rhombohedral Te4O9 (space group No. 148), Se substituting for Te (6-fold site), 1 out of 8; HSE06+D3(BJ); theoretical widest gap near the Fermi level: 3.190 eV; theoretical gap between filled and empty levels: 3.190 eV
orthorhombic Zr5TiZn6 (010) surface (space group No. 65), 13.8 Å slab; DFT-LDA (remark: doubtful: it includes the strain energy of another functional's geometry); surface energy: 2.01 J/m²
monoclinic ordered Sc0.25In0.125Al0.625N (space group No. 6), neutral Al vacancy defect (site 2 of 5), 32-atom supercell, elemental reference states; r2SCAN meta-GGA; formation energy: 9.06 eV
Ag2B2MnO6 (space group R-3); OFR2; largest spin moment on one atom: 2.722 μB
monoclinic ordered Ba0.5Sr0.5AgSbSe3 (space group No. 6); WC (remark: doubtful: it includes the strain energy of another functional's geometry); formation energy: -0.80 eV per atom
tetragonal Ti3W2Zn (110) surface (space group No. 123), 6.7 Å slab; HSE06 hybrid DFT (remark: doubtful: it includes the strain energy of another functional's geometry); surface energy: 2.48 J/m²
orthorhombic Hf2GaC (space group No. 63); r2SCAN meta-GGA; lattice constant a: 3.275 Å; lattice constant b: 5.671 Å; lattice constant c: 13.91 Å; density: 11.28 g/cm³; mean distance to the nearest neighbour: 2.428 Å; mean distance from Ga to its 12 nearest neighbours: 3.101 Å
Ca2Cu2Ga (space group C2/c); r2SCAN meta-GGA; density of states within about 0.2 eV of the Fermi level: 0.543 states/eV per atom
Sn3S5Se (space group Cm); PET-MAD-S 1.6+D3(BJ) (machine-learned potential); volume: 23.4 Å³ per atom
monoclinic BaBOF3 (space group No. 14), Ge substituting for B, 1 out of 8; MGGAC; net spin moment of the cell: 1.025 μB; largest spin moment on one atom: 0.368 μB
orthorhombic Mg3NiO4 (space group No. 65); HSE06 hybrid DFT; lattice constant a: 5.920 Å; lattice constant b: 8.380 Å; lattice constant c: 2.970 Å; density: 4.409 g/cm³; mean distance to the nearest neighbour: 2.090 Å; mean distance from Mg to its 6 nearest neighbours: 2.093 Å
monoclinic ordered Zr0.5Ti0.5Te2 (space group No. 10), Ni substituting for Ti, 1 out of 4; r2SCAN meta-GGA; density of states within about 0.4 eV of the Fermi level: 0.451 states/eV per atom
cubic PtNiAl2 (space group No. 225); MACE-MPA-0 (machine-learned potential) (remark: without LO-TO splitting); highest zone-center phonon frequency: 305 cm⁻¹
tetragonal Hf5RhSb2 (101) surface (space group No. 140), 12.2 Å slab; SOGGA; work function: 3.75 eV
monoclinic In2GaBAs4 (space group No. 6), Te substituting for As (site 7 of 8), 1 out of 16; r2SCAN-L (remark: doubtful: it includes the strain energy of another functional's geometry); substitution energy: 0.47 eV
Mn2Co (space group I41/amd), (001) surface, 10.4 Å film; DFT (PBEsol) (remark: not the ground state; doubtful: the cells may be in different spin or electronic states, so their differences needn't come from the stated change); density of states within about 0.2 eV of the Fermi level: 1.238 states/eV per atom; spin polarisation near the Fermi level: 1.58 %; largest spin moment on one atom: 2.996 μB
triclinic Sr3PtSn3 (space group No. 2); r2SCAN+SOC; density of states within about 0.4 eV of the Fermi level: 0.402 states/eV per atom
tetragonal Na3WO4Cl (space group No. 129), P substituting for O, 1 out of 16; DFT (PBEsol); net spin moment of the cell: 1 μB; largest spin moment on one atom: 0.405 μB
tetragonal RaSr2F6 (100) surface (space group No. 139), 4.2 Å slab; HSE12; electron affinity: 0.83 eV
monoclinic Fe4PdPtNi10 (space group No. 10); DFT (PBEsol); net magnetic moment: 1.18 μB per atom
triclinic BaWN3 (space group No. 1), neutral Ba vacancy defect (site 1 of 2), 30-atom host supercell; DFT-LDA (remark: doubtful: the moment doesn't fit the electron count, so bands are partly filled on this k-mesh); net spin moment of the cell: 0.963 μB; largest spin moment on one atom: 0.331 μB
SrBeAsH (space group P4/nmm), neutral H interstitial, 32-atom cell, from the pure elements; BEEF-vdW (remark: doubtful: it includes the strain energy of another functional's geometry); formation energy: 1.84 eV
WCr, (001) thin film, thickness ≈ 12 Å, V substituted for the outermost W; r2SCAN meta-GGA (remark: doubtful); net magnetic moment: 0.40 μB per atom
monoclinic Ti12Fe3Co (space group No. 12); r2SCAN meta-GGA; volume: 14.8 Å³ per atom